Calculations on the reaction Ru(C6H6)(tmm)(g) + 8 H2O(g) → Ru(s) + C6H6(g) + 4 CO2(g) + 11 H2(g) (tmm: trimethylenemethane) with r2SCAN+rVV10//rev-vdW-DF2 (remark: this method missed its lab check, putting depositions too far uphill) yield a reaction energy from total electronic energies of 2.94 eV, a reaction free energy at 200 °C with each gas at 1 bar of -2.61 eV, a reaction free energy at 300 °C with each gas at 1 bar of -3.37 eV and a reaction free energy at 400 °C with each gas at 1 bar of -4.15 eV.

Calculations on the iridium film growth reaction IrF6(g) + 3 HCOOH(g) → Ir(s) + 3 CO2(g) + 6 HF(g) with RPBE//rev-vdW-DF2 (remark: this method missed its lab check, putting depositions too far uphill) yield a reaction energy from total electronic energies of -6.31 eV, a reaction free energy at 200 °C with each gas at 1 bar of -9.66 eV, a reaction free energy at 300 °C with each gas at 1 bar of -10.31 eV and a reaction free energy at 400 °C with each gas at 1 bar of -10.97 eV.

Calculations on the reaction 1/2 [RhCl3]2(g) → Rh(s) + 3/2 Cl2(g) with optB88-vdW//rev-vdW-DF2 (remark: this method missed its lab check, putting depositions too far uphill) yield a reaction energy from total electronic energies of 1.01 eV, a reaction free energy at 200 °C with each gas at 1 bar of 0.47 eV, a reaction free energy at 300 °C with each gas at 1 bar of 0.37 eV and a reaction free energy at 400 °C with each gas at 1 bar of 0.27 eV.

With RPBE//rev-vdW-DF2, we obtain for the reaction Mo(N(CH3)2)4(g) + 3 CH3CH2OH(g) → Mo(s) + HN(CH3)2(g) + 3 CH3CHO(g) + 3/2 C2H2(g) + 3 HCN(g) + 17/2 H2(g) (remark: this method missed its lab check, putting depositions too far uphill) a reaction energy from total electronic energies of 9.99 eV, a reaction free energy at 200 °C with each gas at 1 bar of -0.93 eV, a reaction free energy at 300 °C with each gas at 1 bar of -2.74 eV and a reaction free energy at 400 °C with each gas at 1 bar of -4.56 eV.

With rev-vdW-DF2, we obtain for the reaction Ru(tmm)(CO)3(g) + 4 SiH2I2(g) → RuSi(s) + SiI4(g) + 2 C2H4(g) + 2 SiI2(g) + 3 CO(g) + 3 H2(g) (tmm: trimethylenemethane) (remark: this method missed its lab check, putting depositions too far uphill) a reaction energy from total electronic energies of 3.80 eV, a reaction free energy at 200 °C with each gas at 1 bar of -0.37 eV, a reaction free energy at 300 °C with each gas at 1 bar of -1.18 eV and a reaction free energy at 400 °C with each gas at 1 bar of -1.99 eV.